According to LAK on r2SCAN geometries, an In atom (bonded to 4 O and 1 H; to 5 O without the defect; 1.82 Å from the defect) at an O vacancy holding two H (charge +2; as one H on metal and a hydroxyl; the missing O was bonded to 3 In and 1 Zn; nearest metals In at 1.8 Å, Zn at 2.0 Å, In at 2.4 Å, In at 2.6 Å and Ga at 3.5 Å) in amorphous InGaZnO4 (remark: such values missed their lab check, which had only other elements; a learned potential made the glass; includes a lasting rearrangement of the glass) has a quadrupole coupling C_Q of ¹¹⁵In of -80 MHz.